Simulation summary

PBEsol predicts that a neutral Co vacancy (6-fold site) in monoclinic Hf2Co3Si4 (space group P21/c) (pure-element reservoirs, 36-atom supercell) has an E_form of 2.14 eV. r2SCAN-L predicts that Cd4P7Te (space group P1) (far pair) (remark: doubtful: it includes the strain energy of another functional's geometry) has an energy change ΔE on forming the pair from isolated defects of -0.665 eV. PET-OMat-S (machine-learned potential) predicts that rhombohedral BaPt3(10-10) (space group R-3m) (t_film = 7.9 Å) has a surface energy γ of 1.28 J m⁻². TM gives the (100) surface of CaPtH4 (space group Immm) (11.6 Å film) (remark: doubtful: it includes the strain energy of another functional's geometry) a surface energy γ of 0.71 J m⁻². HSE06 gives trigonal YScAu2Ge2(11-20) (space group P3m1) (t_film = 4.4 Å) (remark: doubtful) a computed minimum direct band gap of 0.646 eV. PBEsol gives Ca substituting for Y in YScB4 (space group P6/mmm) (1 in 9) an energy of substitution of 1.40 eV. HSE06 predicts that a neutral Al vacancy (site 1 of 2) in GaAl6As7 (space group R3) (56-atom cell) has a mean radial displacement of the defect's first coordination shell (positive outward) of -0.048 Å and a maximum atomic displacement in the host lattice of 0.063 Å. LDA gives hexagonal CaAgBi(10-10) (space group P63mc) (t_film = 8.3 Å) (remark: doubtful: it includes the strain energy of another functional's geometry) a surface energy γ of 0.96 J m⁻². LDA+SOC predicts that a two-dimensional (2D) nanosheet of MoVS3Se (remark: doubtful) has an E_vac − E_F of 6.15 eV. LDA predicts that Cu3Au-type TaIr3 has an electronic density of states near the Fermi level (within about 0.4 eV) of 0.439 states/eV per atom. PET-OMat-S (machine-learned potential) gives orthorhombic ScZr2In3(010) (space group Cmmm) (t_film = 13.3 Å) a surface energy γ of 1.21 J m⁻². r2SCAN+rVV10 predicts that orthorhombic ScGaAl (space group Pnma) has an electronic density of states near the Fermi level (within about 0.4 eV) of 0.512 states/eV per atom. PBEsol predicts that rhombohedral Sc6TeO12(11-20) (space group R-3) (t_film = 9.2 Å) has an electron affinity χ of 2.07 eV. HISS predicts that a sheet of CoSeBr (space group C2/m) (1 layer) has an electron band mass of 0.53 m₀. HISS predicts that a (001)-oriented film of MgY2Se3 (about 9 Å thick, orientation given in the ordered crystal's axes, with lutetium in place of the outermost yttrium) has a computed E_g of 0.00 eV. PET-OMat-S (machine-learned potential) predicts that tetragonal Ta5Fe(101) (space group P4/mmm) (t_film = 6.0 Å) has a surface energy γ of 2.55 J m⁻².